Calculations on tetragonal Ga2AuY5 [I4/mcm, #140] with r2SCAN yield a Re(ε) at 633 nm of -7.6 and a dielectric loss factor ε″ at 633 nm wavelength of 13.
Calculations on monoclinic InHg2AgS4 [Cm, #8] with r²SCAN+rVV10 yield a Re(ε) at 633 nm of 7.6 and a dielectric loss factor ε″ at 633 nm wavelength of 2.1.